Calculated properties

crystal, symmetry, case, functional, remark, result
CoSnO3, R-3, -, PBE+rVV10L, doubtful, density of states within about 0.4 eV of the Fermi level 0.374 states/eV per atom; spin polarisation near the Fermi level -97.82 %
H-phase Ti2AlN, -, "gallium substituting for aluminum, doped with 25% gallium", DFT-r2SCAN, -, density of states within about 0.4 eV of the Fermi level 0.420 states/eV per atom
PbSiGe2, P-4m2, "Ga substituting for Si, 1 in 8", DFT-PBE, doubtful, density of states within about 0.4 eV of the Fermi level 0.148 states/eV per atom
TiMo3N4, No. 187, "neutral molybdenum monovacancy (site 2 of 2), 32 atoms per supercell", DFT-PBE, -, density of states within about 0.4 eV of the Fermi level 0.420 states/eV per atom
Zn3Si2GeP6, No. 157, -, DFT-r2SCAN, "doubtful: the average over energy may be far from the value at the Fermi level itself, and can even change the other way", density of states within about 0.4 eV of the Fermi level 0.167 states/eV per atom
body-centered tetragonal In, -, -, DFT-r2SCAN, -, density of states within about 0.4 eV of the Fermi level 0.413 states/eV per atom
W2MoReS8, No. 25, "neutral molybdenum self-interstitial, 24 atoms per supercell", rev-vdW-DF2, -, density of states within about 0.4 eV of the Fermi level 0.306 states/eV per atom
Nb3W, No. 225, -, AM05, -, density of states within about 0.4 eV of the Fermi level 0.993 states/eV per atom; highest zone-centre vibration of the computed cell 240.4 cm⁻¹; energy of mixing from Nb and W in the Im-3m structure -27.76 meV/atom